Crystal & System & Method & Remark & Result \\
\hline
rutile (TiO2) & point defect Tc_Ti, charge -2, spin 3/2, about Cs symmetry, nucleus: O with 2 Ti at 1.87 to 2.01 Å and 1 Tc at 1.97 Å, 1.97 Å from the atom with the most spin & DD-PBE0 on HSE06 geometries & this charge is never the stable one & ¹⁷O Fermi contact term 4.21 MHz; ¹⁷O anisotropic HFCC A_aniso (A∥ = A_iso + 2A_aniso) 0.61 MHz; e²qQ/h for ¹⁷O -2.10 MHz; net unpaired spin inside the atomic Voronoi polyhedron 0.081 electrons \\
baddeleyite (ZrO2) & Al_Zr-Cl_O associate, charge +1, spin 1/2, on the O site with 3 Zr at a mean 2.09 Å, about C1 symmetry, nucleus: O with 1 Al at 1.97 Å and 3 Zr at 2.18 to 2.60 Å, 2.65 Å from the atom with the most spin & DD-PBE0 on HSE06 geometries & this charge is never the stable one & ¹⁷O Fermi contact term -8.97 MHz; ¹⁷O anisotropic HFCC A_aniso (A∥ = A_iso + 2A_aniso) -8.90 MHz; net unpaired spin inside the atomic Voronoi polyhedron 0.051 electrons \\